| Formula | Symmetry | System | Method | Calculated smallest direct gap [eV] |
|---|---|---|---|---|
| Al5P2As3 | I-4m2 | +1% biaxial strain in the (110) plane | PBE0 | 2.888 |